DFT results

HSE06 predicts that F on O's site next to Ta on Hf's site in HfZrO4 [Pc] (polar orthorhombic phase, Hf and Zr in alternate (001) planes, charge -1, spin 1/2, on the O site with 2 Hf and 2 Zr at a mean 2.19 Å, about C1 symmetry, nucleus: Ta with 6 O at 1.99 to 2.42 Å and 1 Zr at 2.91 Å, part of the defect and with the most spin) (remark: transition-metal guests' couplings missed their lab check; this charge is never the stable one; much of the isotropic part may be the PAW potential's error; the PAW potential made test molecules' isotropic parts too large; the orbital term is left out, and may be large; the isotropic part lacks core polarization; in a test radical the isotropic part was over 25% off the all-electron value) has an A_iso(¹⁸¹Ta) of -155 MHz.